Computed values

GGA-PBEsol gives (Ca, Ti)-codoped w-GaN with Ca on 8.33% and Ti on 8.33% of cation sites ((0001) film, ε_xx = ε_yy = 0%, single SQS cell (Ga40Ca4Ti4N48), single ferroelectric domain) (remark: the same calculation in r2SCAN+rVV10 missed its lab check) an effective d33 of a film clamped by its substrate, along the film normal of 3.99 pm/V. GGA-PBEsol gives the polar Pca2₁ phase of Hf0.75Zr0.25O2 with 6.25 cat.% Ge (zero stress, single Hf23Zr7Ge2O64 SQS, single domain, axis 1 ∥ long axis, axis 3 ∥ P (fluorite reference)) (remark: not checked against measurements) an effective piezoelectric coefficient d33,f of a clamped film along c of -4.37 pm/V. GGA-PBEsol predicts that ZrO2 (polar orthorhombic Pca2₁) doped with Y on 12.5% of the cation sublattice and charge-balanced by vacancies on 3.12% of O sites ((001) film with ε_xx = ε_yy = 0% in the film plane, one quasirandom Zr28Y4O62 supercell, monodomain, index 1 for the long axis, index 3 for the polarization direction relative to fluorite) (remark: not checked against measurements; a more distorted form of the stress-free polar phase is lower) has an effective d33 of a film clamped by its substrate, along the film normal of -2.67 pm/V. HSE predicts that polar orthorhombic Hf0.5Zr0.5O2 (space group Pca2_1) with 6.25% of the cations replaced by Al and 6.25% by P (zero stress, single Hf14Zr14Al2P2O64 SQS, single domain, axis 1 ∥ long axis, axis 3 ∥ P (fluorite reference)) (remark: not checked against measurements; functionals disagree widely) has an effective piezoelectric coefficient d33,f of a clamped film along c of -3.06 pm/V. GGA-PBEsol predicts that polar orthorhombic ZrO2 (space group Pca2_1) with 6.25% of the cations replaced by Y and 6.25% by V (zero stress, single Zr28Y2V2O64 SQS, single domain, axis 1 ∥ long axis, axis 3 ∥ P (fluorite reference)) (remark: not checked against measurements; functionals disagree widely) has an effective piezoelectric coefficient d33,f of a clamped film along c of -3.18 pm/V. r²SCAN+rVV10 predicts that (Na, Y)-codoped w-ZnO with Na on 16.7% and Y on 16.7% of cation sites (σ = 0, monodomain, single SQS configuration, Zn32Na8Y8O48) (remark: this method missed its lab check; functionals disagree widely) has an effective piezoelectric coefficient d33,f of a clamped film along c of 11.94 pm/V.